DFT results

- NaLiCO3 (P-62m), N substituting for O (5-fold site), 1 in 18: hybrid DFT (HSE06) energy of substitution 4.5 eV
- MgZrNi2Bi2 (I-42d): HSE12s theoretical min. direct gap 0.151 eV
- PbLi2GeCl6 (#146), neutral Ge-on-Cl antisite (site 2 of 2), 40-site supercell: DD-r2SCANH theoretical energy gap between occupied and unoccupied states 2.977 eV, net spin magnetization integrated over the cell 1 Bohr magnetons, largest on-site spin moment 0.321 Bohr magnetons
- Nb5Te4 (#87), substitutional Al on the Nb site (7-fold site), 20% Al-doped: DFT (r2SCAN) length of lattice vector c 3.774 Å, average distance from the impurity site to the 7 nearest atoms 2.824 Å, relative change in mean atomic volume 1.916 %
- ordered Sn0.25Ge0.75O2 (#47), substitutional N on the O site (site 3 of 4), sublattice concentration 1/32: DFT (r2SCAN) unit-cell parameter a 2.962 Å, unit-cell parameter b 6.369 Å, length of lattice vector c 6.411 Å, average distance from the impurity site to the 3 nearest atoms 1.976 Å, relative change in mean atomic volume 0.518 %
- PdTi2ZrO (#140), neutral Zr-on-Pd antisite, 30-atom simulation cell, with respect to the elemental phases: hybrid DFT (HSE06) (remark: doubtful: it includes the strain energy of another functional's geometry) formation energy E_f 2.6 eV
- LaTlSe2 (R-3m): DFT (r2SCAN) unit-cell parameter a 4.415 Å, length of lattice vector c 23.01 Å
- CuBaSi2P3 (#11), substitutional La on the Ba site, sublattice concentration 1/6: hybrid DFT (HSE06) (remark: doubtful: it includes the strain energy of another functional's geometry) energy of substitution 1.0 eV
- SnPtY (#157), substitutional Ta on the Y site, sublattice concentration 1/9: DFT-LDA (remark: doubtful: it includes the strain energy of another functional's geometry) energy of substitution 2.7 eV
- Al3NiPt4Y2 (#115), neutral Pt vacancy (site 3 of 3), 30-atom simulation cell, with respect to the elemental phases: hybrid DFT (HSE06) (remark: doubtful: it includes the strain energy of another functional's geometry) formation energy E_f 2.5 eV
- Ag8Ca3 (#229), substitutional In on the Ag site (6-fold site), sublattice concentration 1/32: DFT (r2SCAN) energy of substitution -0.3 eV
- InPd3Nb12 (#47): HSE12s density of electronic states g(E) within roughly 0.4 eV on either side of the Fermi level 0.886 states/eV per atom
- dititanium trisulfide (#163), neutral Ti vacancy (site 1 of 3), 40-site supercell: DFT-LDA density of electronic states g(E) within roughly 0.4 eV on either side of the Fermi level 0.570 states/eV per atom
- Ni2CoV2Si4 (#156), (11-20) slab, d_slab = 7.5 Å: BLYP (remark: doubtful: it includes the strain energy of another functional's geometry) surface energy 1.2 J/m2
- NbCs2ClI5 (#107), neutral I vacancy (site 1 of 2), 36-atom simulation cell, with respect to the elemental phases: r2SCAN+SOC (remark: doubtful: it includes the strain energy of another functional's geometry) formation energy E_f 1.8 eV
- Fe3Ni4Ga (Fmmm): DFT (r2SCAN) net spin moment 1.4 μB per atom
- In2AuPd8 (#12): PET-MAD-S 1.6 (machine-learned potential) V/N 16 Å³/atom
- AgRb2AsS4 (#2), neutral Ag vacancy, 32-atom simulation cell, with respect to the elemental phases: MACE-MPA-0+D3(BJ) (machine-learned potential) formation energy E_f 0.6 eV
- Ti4SiBi2, (101) slab, ~9 Å thick, indexed on the ordered crystal's axes, outermost Ti replaced by Zr: HSEsol work function 3.5 eV
- PdFe2Ti3 (#123), (110) slab, d_slab = 10.1 Å: r2SCAN+rVV10 density of electronic states g(E) within roughly 0.2 eV on either side of the Fermi level 0.700 states/eV per atom
- permingeatite (Cu3SbSe4), substitutional Hg on the Cu site (site 2 of 2), sublattice concentration 1/12: DFT (r2SCAN) density of electronic states g(E) within roughly 0.4 eV on either side of the Fermi level 0.344 states/eV per atom
- PtAgCuAl9 (P4mm), neutral C interstitial, 48-atom cell: DFT (r2SCAN) largest displacement of a host atom 0.082 Å
- zirconium monotelluride (#187), substitutional Ca on the Zr site, 5.56% Ca-doped: DFT (PBEsol) density of electronic states g(E) within roughly 0.4 eV on either side of the Fermi level 0.424 states/eV per atom
- BiBa4I5 (#71), (100) slab, d_slab = 10.3 Å: HSE12s theoretical VBM–CBM gap 1.3 eV
- AlCo2Zr2 (#127), (100) slab, d_slab = 6.9 Å: PET-OMat-S (machine-learned potential) surface energy 1.8 J/m2
- Ga4Cr2Sc (#139), (101) slab, d_slab = 11.8 Å: DFT (PBEsol) (remark: doubtful) work function 4.7 eV
- Ga7Pt2Sc (#139), neutral Ga vacancy (4-fold site), 30-atom simulation cell, with respect to the elemental phases: DFT (PBEsol) formation energy E_f 1.3 eV
- InScTe2 (#166), (11-20) slab, d_slab = 10.4 Å: DFT (PBEsol) mean distance to the closest neighbouring atom 2.923 Å, slab thickness d between the centres of the outermost atoms 8.492 Å, shortest interatomic distance 2.773 Å
- Pd2ZrSi2 (#36): DFT (r2SCAN) density of electronic states g(E) within roughly 0.2 eV on either side of the Fermi level 0.367 states/eV per atom
- BiAgPd6 (#123), neutral Ag interstitial, 32-site supercell: r2SCAN+SOC density of electronic states g(E) within roughly 0.4 eV on either side of the Fermi level 0.640 states/eV per atom
- aluminium (#213), (001) slab, d_slab = 10.4 Å: DFT-LDA (remark: doubtful: it includes the strain energy of another functional's geometry) surface energy 1.0 J/m2; vs experiment: Al (Fm-3m): mean surface energy = 1.08 J/m² (polycrystal)
- tin(IV) oxide (#62), (001) slab, d_slab = 11.3 Å: hybrid DFT (HSE06) surface energy 0.8 J/m2